Compound & Space group & Case & Method & Remark & Top optical phonon [cm⁻¹] \\
\hline
NaLiTa2S4 & P-3m1 & - & optB88-vdW & without LO-TO splitting & 445 \\
Sn$_3$Pb$_3$Se$_2$Te$_4$ & C2/m, no. 12 & +3% (010) biaxial strain & DFT-PBEsol & doubtful: differences from other cells or methods may come from unequal k-meshes, smearings or other settings; without LO-TO splitting & 121 \\